| formula | symmetry | system | functional | remark | formation energy [eV] |
|---|---|---|---|---|---|
| La2Ni4GeSi3 | P-4m2 | neutral La_Ni defect (site 2 of 3), 30-atom cell, from the pure elements | SevenNet-l3i5 (machine-learned potential) | - | 3.37 |
| wurtzite-stannite Cu2MnGeSe4 | - | neutral F_i defect, 32-atom cell, from the pure elements | r²SCAN+rVV10 | - | -2.39 |
| ZrRu6P4 | P-6m2 | neutral Ru vacancy (4-fold site), 33-atom cell, from the pure elements | HSE06 | doubtful: it includes the strain energy of another functional's geometry | 2.12 |
| Y4AuAsSe2 | P2/m | neutral Vac_Y defect (next to 2 As, 1 Au and 3 Se), 32-atom cell, from the pure elements | r2SCAN | - | 2.87 |